compound	case	functional	result
gaseous PCl2⁺	singlet, cation of: phosphorus dichloride	ωB97X-D3(BJ)	centre-to-ligand P–Cl distance 1.933 Å; angle Cl-P-Cl 105 degrees
gaseous PCl2(OSiMe3)	name: dichloro(trimethylsiloxy)phosphine	ωB97X-D3(BJ)	centre-to-ligand P–Cl distance 2.074 Å; r(P-O) 1.574 Å; angle Cl-P-Cl 98 degrees; Cl–P–O valence angle 102 degrees
gaseous PCl⁻	doublet, anion of: phosphorus monochloride	ωB97X-D3(BJ)	r(P-Cl) 2.153 Å
gaseous PCl3	name: phosphorus trichloride	ωB97X-D3(BJ)	centre-to-ligand P–Cl distance 2.039 Å; angle Cl-P-Cl 100 degrees